{"formula": "gas-phase reaction MoBr2 → MoBr + Br", "xc": "ωB97M-V//PBE0-D3(BJ)", "bond-breaking enthalpy at 298 K [kJ/mol]": 311.4, "Gibbs free energy change of the reaction at 298 K and 1 bar [kJ/mol]": 278, "Gibbs free energy change of the reaction at 500 K and 1 bar [kJ/mol]": 255, "Gibbs free energy change of the reaction at 700 K and 1 bar [kJ/mol]": 232}
{"formula": "Nb2Se3", "sg": "P21/m", "case": "r2SCAN structure, axes b < a < c", "xc": "PBEsol + Boltzmann transport with a constant mean free path", "remark": "the same calculation in r2SCAN missed its lab check; a component's sign depends on the scattering that is assumed; so anisotropic that a polycrystal's value can lie far from the mean", "direction-averaged initial slope dρ_H/dB of the ordinary Hall resistivity at 295 K (negative if electron-like) [×10⁻¹⁰ m³/C]": -2.43}
{"formula": "Ca–Pb pair (neutral atoms, isolated)", "case": "lowest potential curve found, separated-atom asymptote set to zero", "xc": "scalar-relativistic ωB97M-V", "remark": "not checked against measurements; lacks spin-orbit coupling, which matters here", "potential energy of interaction with the atoms 1 Å apart [eV]": 193.9, "potential energy of interaction with the atoms 1.1 Å apart [eV]": 131.2, "potential energy of interaction with the atoms 1.2 Å apart [eV]": 90.05, "potential energy of interaction with the atoms 1.3 Å apart [eV]": 62.30, "potential energy of interaction with the atoms 1.4 Å apart [eV]": 43.25, "potential energy of interaction with the atoms 1.5 Å apart [eV]": 30.10}
{"formula": "Al₂Pt", "sg": "#225", "case": "interstitial carbon", "xc": "RPBE", "remark": "not checked against measurements; a host atom left its site as it relaxed", "relative formation energy of C (most stable site = 0) under extreme Pt-rich conditions, at which a native defect forms at no energy cost [eV]": 0.13, "relative formation energy of C (most stable site = 0) under extreme Al-rich conditions, at which a native defect forms at no energy cost [eV]": 1.53, "E_f − E_f,min for C sites at mid-range chemical potentials [eV]": 0.83}
{"formula": "H-covered AlN(0001)", "case": "reaction GaCl3(g) + H* → GaCl2* + HCl(g) (exchange with a surface group; the molecule's Cl atom bonds to the surface group's H atom, and the rest of the molecule stays on the surface) at a surface Al atom, H on three top atoms in four, 1.00 nm² cell", "xc": "r2SCAN+rVV10", "Bader net atomic charge on the reacting Al atom, transition state [e]": 2.38, "Bader net atomic charge on the reacting H atom, transition state [e]": -0.31, "Bader net atomic charge on the reacting Ga atom, transition state [e]": 1.23, "Bader net atomic charge on the reacting Cl atom, transition state [e]": -0.48}
{"formula": "amorphous HfO₂ with 6.7 OH per 100 Å² of surface", "case": "reaction O-[C5H13O2Si]* + Hf(NEtMe)4 → O-Hf(NEtMe)3* + [C5H13O2Si]NEtMe* (Hf(NEtMe)4 = tetrakis(ethylmethylamido)hafnium) at a full inhibitor layer of trimethoxy(propyl)silane (bound by Si(nPr)(OMe)3 + H* → SiC5H13O2* + CH4O; 2.5 per nm²), less one molecule per cell,, simulation cell cross-section 1.19 nm²", "xc": "ωB97M-V//r2SCAN+rVV10", "remark": "not checked against measurements; an unconfirmed saddle; one patch of a glass that a learned potential made", "transition-state energy relative to the separated reactants [eV]": 0.46}
{"formula": "amorphous InGaZnO_x (In/Ga/Zn molar ratio 2/1/2)", "case": "O atom (bonded to 2 In and 1 Zn; to 3 In and 1 Zn without the defect; 2.79 Å from the defect) at an O vacancy (charge 0; the missing O was bonded to 3 In and 1 Ga; nearest metals Ga at 1.8 Å, In at 2.0 Å, In at 2.4 Å, In at 2.5 Å and Ga at 3.5 Å)", "xc": "r2SCAN", "remark": "not checked against measurements; a learned potential made the glass; with the core hole its sign may differ", "initial-state O 1s core-level shift (CLS) from the mean O binding energy in the defect-free film [eV]": -0.12, "change in the atom's initial-state O 1s binding energy on introducing the defect [eV]": -0.04}
{"formula": "pristine CoSi₂(111) terminated by a complete Si–Co–Si triple layer", "case": "C atom (in C6H16NSi; bonded to 3 H and C; one of 4 alike) of reacted SiH3(NiPr2) (split into C6H16NSi (on Co and Si) and H (on Co and Si)), surface coverage 0.91 nm⁻²", "xc": "PBEsol ΔSCF on r2SCAN+rVV10 geometries", "remark": "not checked against measurements; other products may be lower", "ΔBE(C 1s) vs. C bonded to 3 H and C in SiH₃(NiPr₂)(g) after adding Φ of the adsorbate-free surface [eV]": -0.77}
{"formula": "thermal ALD of RhAl on Al/Rh-terminated RhAl(110) from Rh(CH2CHCH2)(CO)2, then AlI3, then H2", "case": "doses: 10 Pa for 2 s then 100 Pa for 10 s then 100 Pa for 10 s, with 5 s purges", "xc": "a mean-field microkinetic model on r2SCAN+rVV10//rev-vdW-DF2 (worse than guessing on published processes)", "remark": "this model missed its lab check; the model has no sink for the precursor's carbon, so any that stays limits growth; self-limited growth, off the film's composition, with solid C favoured", "net Al deposition per ALD cycle at 100 °C [atoms/nm²]": 0.00, "net Rh deposition per ALD cycle at 100 °C [atoms/nm²]": 0.23}
{"formula": "amorphous In-Ga-O with In:Ga = 1:1", "case": "In atom (bonded to 5 O; to 4 O without the defect; 3.31 Å from the defect) at an O vacancy (charge +2; the missing O was bonded to 3 In and 1 Ga; nearest metals Ga at 2.0 Å, In at 2.3 Å, In at 2.5 Å, In at 2.7 Å and In at 3.3 Å)", "xc": "HSE06 on r2SCAN geometries", "remark": "such values missed their lab check, which had only other elements; a learned potential made the glass", "quadrupole coupling constant C_Q of ¹¹⁵In [MHz]": 273}
{"formula": "a 2-atom Ru cluster on bare Si0.5Ge0.5(100), with buckled dimers (p(2×2))", "case": "lowest form found, including any reaction with the surface", "xc": "r2SCAN+rVV10", "remark": "this method missed its lab check; may include a change of the surface itself; an atom lies within the surface; it reacts with the surface, and a lower structure may well be missing", "binding energy per atom relative to isolated adatoms (positive = bound) [eV]": 0.73, "energy per metal atom referenced to the bulk phase of the metal [eV]": 1.11, "binding energy per atom relative to free atoms (positive = bound) [eV]": 5.56}
{"formula": "aqueous [TaO(C4H5O4)(OH)2(H2O)2]", "case": "distorted octahedral, singlet, ligand bound by 1 carboxyl O, protonated at carboxyl O; ligand, in any protonation state: succinate", "xc": "B3LYP-D4/C-PCM with no outer waters", "oxygen–hydrogen bond length for the most positive hydrogen [Å]": 0.971, "E_ZPE [kJ/mol]": 456.0, "coordination number of the Ta center": 6}